First-principles data

formula, case, method, remark, "direct non-radiative multiphonon capture cross-section for electrons at 300 K, defect initially in charge state -1 [cm²]"
baddeleyite-type HfO2, "Hf-site vanadium, net spin 2 μB at charge -1 and 3 μB at charge -2", r2SCAN + one-dimensional multiphonon theory with HSE06 coupling, "from an extrapolated curve; other routes probably dominate; such values missed their lab check badly, and real capture can be far faster", 6.3e-19